Calculated properties

- Zr2PdNi3Al2 (P3m1), Ge substitutional on Al (next to 3 Ni and 3 Pd), 1 in 8: HSE06 (remark: doubtful: it includes the strain energy of another functional's geometry) substitution energy -0.02 eV
- Tl2ReCl6 (Fm-3m), Pb substituting for Tl, 1 in 8: HSE06 (remark: not the ground state; doubtful: it includes the strain energy of another functional's geometry) substitution energy 1.62 eV
- ZrCu2Sn (P6_3/mmc), Sc substitutional on Zr, 1 in 8: HSE06 substitution energy -0.66 eV
- Y2IrPd3Ga4 (P-4m2), Pt substitutional on Ir, 1 in 4: r2SCAN substitution energy -0.53 eV
- Sr4PdZn3 (Pmm2), Al substitutional on Zn (site 3 of 3), 1 in 12: HSE06 (remark: doubtful: it includes the strain energy of another functional's geometry) substitution energy 0.05 eV
- InGaBAs3 (Imm2), P substitutional on As (next to 2 B), 1 in 15: SevenNet-l3i5 (machine-learned potential) substitution energy -0.17 eV
- BaSrRu2O6 (I-42m), Nb substituting for Ru, 1 in 6: MACE-MPA-0 (machine-learned potential) substitution energy -6.29 eV
- WMoSeTe3 (P-6m2), Nb substitutional on W (next to 6 Te), 1 in 6: HSE06 (remark: doubtful: it includes the strain energy of another functional's geometry) substitution energy -1.08 eV
- rhombohedral BaBiO3 (R-3), Ta substituting for Ba, 1 in 8: r²SCAN+SOC substitution energy -1.27 eV
- B11 TiAg, Sn substitutional on Ti, 1 in 16: vdW-DF-cx (remark: doubtful: it includes the strain energy of another functional's geometry) substitution energy -0.13 eV
- In5AlAs3Sb3 (Pm), Zn substitutional on In (site 4 of 5), 1 in 10: r2SCAN substitution energy 0.56 eV
- W2ReO9 (Cmmm), Nb substitutional on W, 1 in 4: PBEsol substitution energy -1.22 eV